Calculated properties

compound; symmetry; theory; B0 [GPa]
monoclinic ordered In₀.₆Al₀.₄P₀.₂Sb₀.₈; #8; PET-OMat-S+D3(BJ) (machine-learned potential); 50
tetragonal Ba₂SrTlO; #123; HSEsol; 37
cubic La₂CdS₄; #227; SevenNet-0 (machine-learned potential); 48
orthorhombic Zn₂HgSSe₂; #36; PBEsol; 63
Rb2CdSiTe4; I-42m; PET-OMAD-S (machine-learned potential); 17
monoclinic NbMo₂Pt₂Al₆; #8; PET-OMat-S (machine-learned potential); 150
tetragonal Co₃Ni₂; #123; MEAM (force field); 204
tetragonal LaZr₂Pd₂; #139; PET-OMat-S (machine-learned potential); 90